- a single Cl adatom on Mo(110): transition-state theory on RPBE with r2SCAN+rVV10's prefactor (remark: the same calculation in r2SCAN+rVV10 missed its lab check on barriers; only a scale, as the barrier is under 3 kT) rate per path of hopping in the easiest direction (400 °C) 3.7e+11 s⁻¹
- single Co adatom on Si-substituted Ru(0001) (Si in 1/4 of the top layer): transition-state theory on RPBE with PBEsol's prefactor (remark: not checked against measurements; the added element's arrangement is assumed) rate per path of hopping in the easiest direction (25 °C) 96000 s⁻¹, rate per path of hopping in the easiest direction (100 °C) 3.4e+06 s⁻¹, rate per path of hopping in the easiest direction (250 °C) 2e+08 s⁻¹, rate per path of hopping in the easiest direction (400 °C) 1.9e+09 s⁻¹
- single Ru adatom on Cu-substituted W(110) (Cu in 1/4 of the top layer): transition-state theory on PBEsol with r2SCAN+rVV10's prefactor (remark: not checked against measurements; the added element's arrangement is assumed) rate per path of hopping in the easiest direction (25 °C) 6.1e-09 s⁻¹, rate per path of hopping in the easiest direction (100 °C) 8.4e-05 s⁻¹, rate per path of hopping in the easiest direction (250 °C) 4.4 s⁻¹, rate per path of hopping in the easiest direction (400 °C) 1800 s⁻¹
- lone Zn adatom on Ti-terminated TiN(111) with nothing else adsorbed: transition-state theory on r2SCAN+rVV10 with rev-vdW-DF2's prefactor (remark: this method missed its lab check on barriers; the program warned about an electronic state; the slab's magnetism may be an artefact) rate per path of hopping in the easiest direction (25 °C) 2.1e+10 s⁻¹, rate per path of hopping in the easiest direction (100 °C) 5.2e+10 s⁻¹
- single Ir atom adsorbed on a pseudomorphic Cu single layer on Ir(111): transition-state theory on RPBE with r2SCAN+rVV10's prefactor (remark: not checked against measurements; the added element's arrangement is assumed) rate per path of hopping in the easiest direction (25 °C) 7.8e+09 s⁻¹, rate per path of hopping in the easiest direction (100 °C) 2.4e+10 s⁻¹, rate per path of hopping in the easiest direction (250 °C) 9e+10 s⁻¹
- single Cu adatom on Pd-substituted Co(0001) (Pd in 1/4 of the top layer): transition-state theory on r2SCAN+rVV10 with RPBE's prefactor (remark: not checked against measurements; the added element's arrangement is assumed) rate per path of hopping in the easiest direction (25 °C) 1.7e+06 s⁻¹, rate per path of hopping in the easiest direction (100 °C) 2.7e+07 s⁻¹, rate per path of hopping in the easiest direction (250 °C) 6.4e+08 s⁻¹, rate per path of hopping in the easiest direction (400 °C) 3.7e+09 s⁻¹
- Al monomer on Ag(111): transition-state theory on r2SCAN+rVV10 (remark: this method missed its lab check on barriers; only a scale, as the barrier is under 3 kT) rate per path of hopping in the easiest direction (25 °C) 2e+11 s⁻¹, rate per path of hopping in the easiest direction (100 °C) 3.4e+11 s⁻¹, rate per path of hopping in the easiest direction (250 °C) 6e+11 s⁻¹, rate per path of hopping in the easiest direction (400 °C) 8.3e+11 s⁻¹
- Co monomer on Rh(111): transition-state theory on r2SCAN+rVV10 with PBEsol's prefactor (remark: this method missed its lab check on barriers; the slab's magnetism may be an artefact) rate per path of hopping in the easiest direction (25 °C) 2.1e+10 s⁻¹, rate per path of hopping in the easiest direction (100 °C) 5.8e+10 s⁻¹
- a single S adatom on graphene: transition-state theory on r2SCAN+rVV10 (remark: this method missed its lab check on barriers) rate per path of hopping in the easiest direction (25 °C) 9.2e+07 s⁻¹, rate per path of hopping in the easiest direction (100 °C) 1e+09 s⁻¹, rate per path of hopping in the easiest direction (250 °C) 1.6e+10 s⁻¹, rate per path of hopping in the easiest direction (400 °C) 7.7e+10 s⁻¹
- a single Cu adatom on two layers of pseudomorphic Co on Cu(100): transition-state theory on r2SCAN+rVV10 with PBEsol's prefactor (remark: not checked against measurements; the added element's arrangement is assumed) rate per path of hopping in the easiest direction (25 °C) 6400 s⁻¹, rate per path of hopping in the easiest direction (100 °C) 350000 s⁻¹, rate per path of hopping in the easiest direction (250 °C) 3.5e+07 s⁻¹, rate per path of hopping in the easiest direction (400 °C) 4.4e+08 s⁻¹
- Ti monomer on Al(111): transition-state theory on PBEsol with r2SCAN+rVV10's prefactor (remark: the same calculation in r2SCAN+rVV10 missed its lab check on barriers) rate per path of hopping in the easiest direction (25 °C) 1.3e+10 s⁻¹, rate per path of hopping in the easiest direction (100 °C) 3.9e+10 s⁻¹, rate per path of hopping in the easiest direction (250 °C) 1.4e+11 s⁻¹
- Cu adatom on bare TaC(100): transition-state theory on RPBE with r2SCAN+rVV10's prefactor (remark: the same calculation in r2SCAN+rVV10 missed its lab check on barriers) rate per path of hopping in the easiest direction (25 °C) 2.3e+10 s⁻¹, rate per path of hopping in the easiest direction (100 °C) 5.5e+10 s⁻¹
- isolated Cu adatom on clean Ta-terminated θ-TaN(0001): transition-state theory on rev-vdW-DF2 (remark: the same calculation in r2SCAN+rVV10 missed its lab check on barriers; only a scale, as the barrier is under 3 kT) rate per path of hopping in the easiest direction (400 °C) 1e+11 s⁻¹
- a single Co adatom on bare β-Mo2N(001): transition-state theory on RPBE with rev-vdW-DF2's prefactor (remark: the same calculation in r2SCAN+rVV10 missed its lab check on barriers) rate per path of hopping in the easiest direction (25 °C) 0.12 s⁻¹, rate per path of hopping in the easiest direction (100 °C) 58 s⁻¹, rate per path of hopping in the easiest direction (250 °C) 69000 s⁻¹, rate per path of hopping in the easiest direction (400 °C) 3.5e+06 s⁻¹
- isolated Pd adatom on H-passivated Si(111) with one H per top-layer Si atom: transition-state theory on rev-vdW-DF2 with r2SCAN+rVV10's prefactor (remark: the same calculation in r2SCAN+rVV10 missed its lab check on barriers; it lies within the top layers, so is no ordinary adatom) rate per path of hopping in the easiest direction (25 °C) 1.4e+06 s⁻¹, rate per path of hopping in the easiest direction (100 °C) 2.7e+07 s⁻¹, rate per path of hopping in the easiest direction (250 °C) 8.2e+08 s⁻¹, rate per path of hopping in the easiest direction (400 °C) 5.4e+09 s⁻¹
- one adsorbed Ru atom on an V(110) substrate: transition-state theory on r2SCAN+rVV10 with PBEsol's prefactor (remark: this method missed its lab check on barriers; the slab's magnetism may be an artefact) rate per path of hopping in the easiest direction (25 °C) 2.4e+06 s⁻¹, rate per path of hopping in the easiest direction (100 °C) 3.5e+07 s⁻¹, rate per path of hopping in the easiest direction (250 °C) 7.7e+08 s⁻¹, rate per path of hopping in the easiest direction (400 °C) 4.3e+09 s⁻¹
- Cu monomer on Ta(110): transition-state theory on RPBE with r2SCAN+rVV10's prefactor (remark: the same calculation in r2SCAN+rVV10 missed its lab check on barriers) rate per path of hopping in the easiest direction (25 °C) 1.8e+07 s⁻¹, rate per path of hopping in the easiest direction (100 °C) 1.7e+08 s⁻¹, rate per path of hopping in the easiest direction (250 °C) 2.1e+09 s⁻¹, rate per path of hopping in the easiest direction (400 °C) 8.7e+09 s⁻¹
- lone osmium adatom on Os(0001): transition-state theory on RPBE with r2SCAN+rVV10's prefactor (remark: the same calculation in r2SCAN+rVV10 missed its lab check on barriers) rate per path of hopping in the easiest direction (25 °C) 0.51 s⁻¹, rate per path of hopping in the easiest direction (100 °C) 200 s⁻¹, rate per path of hopping in the easiest direction (250 °C) 170000 s⁻¹, rate per path of hopping in the easiest direction (400 °C) 7.4e+06 s⁻¹
- single F adatom on 1L-WSe2: transition-state theory on PBEsol with r2SCAN+rVV10's prefactor (remark: the same calculation in r2SCAN+rVV10 missed its lab check on barriers) rate per path of hopping in the easiest direction (25 °C) 1.4e+11 s⁻¹